First-principles data

PET-OMAD-S (machine-learned potential) predicts that MoPd$_{4}$Ag in Pmmm, #47 (+2.4% biaxial strain in the (010) plane, other dimensions held) has a strain energy per atom of 19.91 meV per atom and an average in-plane stress (tensile positive) of 8.299 GPa. PET-MAD-S 1.6 (machine-learned potential) gives SrFeN$_{2}$ in Cmce, #64 (+2.25% biaxial strain in the (100) plane, other dimensions held) a strain energy per atom of 11.01 meV per atom and an average in-plane stress (tensile positive) of 5.278 GPa. PET-OMAD-S (machine-learned potential) gives BaAs3 in C2/m (-1% uniaxial strain along [001]) a strain energy per atom of 0.423 meV per atom and a uniaxial stress (tension positive) of -0.499 GPa. SevenNet-l3i5 (machine-learned potential) gives Ce$_{2}$CuRuSi$_{2}$ in P$\bar{4}$m2, #115 (-0.75% biaxial strain in the (001) plane) a strain energy per atom of 0.962 meV per atom and an average in-plane stress (tensile positive) of -1.066 GPa.